ZnNb4Si (space group P4/mcc, #124), neutral vacancy on the niobium sublattice, 24-atom cell by r2SCAN+D3(BJ) → average DOS within approximately ±0.4 eV of the Fermi level 0.694 states/eV per atom
SrP4 (space group P-1, #2), calcium on the strontium site, 1 in 6 by PBEsol → substitution energy -0.1 eV
MnZnSiO5 (space group P-1, #2), rhenium on the manganese site (site 1 of 2), 1 in 4 by r²SCAN (remark: not the ground state; doubtful) → substitution energy 1.2 eV
TeP2O6F2 (space group P-3), sheet, 2 layers by rev-vdW-DF2 → conduction band minimum below the vacuum level 3.8 eV